Computed values

Within AM05, Sn6SiGe3 (Imm2) (remark: doubtful: it includes the strain energy of another functional's geometry) is found to have a formation energy of 0.06 eV per atom.

Within DFT-r2SCAN, Ni<sub>Cu</sub> in RuCo<sub>5</sub>Cu<sub>2</sub> (P-6m2, no. 187) (x_Ni = 12.5%) is found to have an average DOS within approximately ±0.4 eV of the Fermi level of 0.770 states/eV per atom, a spin polarisation of the electronic states near the Fermi level of -51.82 %, a net spin magnetisation per cell of 40.5 μ_B and a highest spin magnetic moment among all atomic sites of 1.990 μ_B.